We ran r2SCAN on a (01-12)-oriented trigonal Ca$_7$Mg$_4$NiO$_{12}$ surface in No. 156 and found that its surface energy is 1.3 J/m2.
We ran r2SCAN on orthorhombic LaSbS in No. 62 and found that its elongation of the Wulff shape is 1.14, its flatness of the minimum-surface-energy crystal shape is 1.01, its dominant facet family's share of the equilibrium crystal shape (ECS) area is 28 %, its Wulff-averaged surface energy is 0.613 J/m2, its formation energy of a 5 nm nanoparticle is -1.694 eV/atom and its ECS sphericity is 0.93.
When an Au substitutional on Ag in tetragonal AgInS$_2$ is calculated with the study of a defect (r2SCAN, against HSE06's band edges), the ΔH$_f$ of the defect at E$_F$ = E$_{VBM}$ + E$_g$/2 in its most favorable growth limit is 0.53 eV.
When interstitial Co in YSc3O6 in Ia-3 is calculated with r2SCAN, the binding energy for single-Co insertion is -3.75 eV, the change in cell volume induced by one extra cobalt atom is 7.7 Å^3 and the net cell magnetic moment change ΔM for one added Co atom is 1.99 Bohr magnetons.
We ran HSE06 on tetragonal In$_2$TeSe$_4$ in No. 87 and found that its computed direct band gap is 2.20 eV and its computed band-gap energy (incl. SOC) is 2.04 eV.
When a neutral missing Bi atom in orthorhombic BiGe$_4$Te$_5$ in No. 71 (Bi-rich conditions) is calculated with r2SCAN+rVV10, the energy of formation is -1.4 eV.
We ran r2SCAN+rVV10 on tetragonal Ca$_2$LaGeN in No. 123 and found that its net magnetization is 0.0 Bohr magnetons per atom.
We ran r2SCAN+rVV10 on orthorhombic Li$_{13}$Mg$_3$ in No. 38 (remark: 37% if the elements aren't told apart) and found that its dominant facet family's share of the equilibrium crystal shape (ECS) area is 17 %.